DFT results

[r2SCAN+rVV10] SnSi4C3Ge2 (#44), two-dimensional structure, thickness of 2 layers (remark: doubtful): electron work function = 5.08 eV
[DFT (r2SCAN)] ordered CaPdAs0.25P0.75 (#42): mean atomic volume = 20.3 Å3/atom
[hybrid DFT (HSE06)] In3S4 (#227), Ni at the In position (4-fold site), 8.33% Ni substitution: average DOS within approximately ±0.4 eV of the Fermi level = 0.140 states/eV per atom
[DFT (r2SCAN)] hexagonal close-packed barium metal: average DOS within approximately ±0.4 eV of the Fermi level = 1.738 states/eV per atom
[DFT (LDA)] hexagonal ditungsten trinitride, two-dimensional structure, thickness of 3 layers: average DOS within approximately ±0.2 eV of the Fermi level = 0.422 states/eV per atom
[hybrid DFT (HSE06)] SrMgIrGe2 (#119), Si at the Ge position, site fraction 1/10: average DOS within approximately ±0.4 eV of the Fermi level = 0.455 states/eV per atom
[DFT (LDA)] alpha-NbPd3, Ge at the Pd position (site 1 of 2), 16.7% Ge substitution: average DOS within approximately ±0.4 eV of the Fermi level = 0.627 states/eV per atom
[hybrid DFT (HSE06)] Pb3SnSe4, film with its surfaces parallel to the (110) planes, ~12 Å thick ({100} of the parent cubic lattice), outermost Sn replaced by Cd: computed lowest direct band-gap energy E_dir = 1.091 eV